Simulation summary

According to DFT-HSE06, C on O's site next to F on O's site in monoclinic HfO2 (P21/c) (in its lowest form at each charge) (remark: the pair may not be bound; an unsure charge correction; not checked against measurements) has a ΔV$_{rel}$ (q = +4, E$_F$ = E$_V$) of 1.8 Å³ and a relaxation volume in charge state +4 with the Fermi level at the conduction band minimum of 2.1 Å³.
At the HSE06 on r²SCAN geometries level, an O atom (bonded to 4 In; 3.48 Å from the defect) at an O vacancy (charge 0; the missing O was bonded to 4 In; nearest metals In at 1.8 Å, In at 2.0 Å, In at 2.8 Å, In at 2.8 Å and In at 3.7 Å) in amorphous In-Zn mixed oxide with a molar In-to-Zn ratio of 5:1 (remark: such values missed their lab check; a learned potential made the glass; the structure isn't a minimum in HSE06; it may ionize in a larger cell; includes a lasting rearrangement of the glass) shows an oxygen-17 quadrupolar coupling C_Q of 2.97 MHz.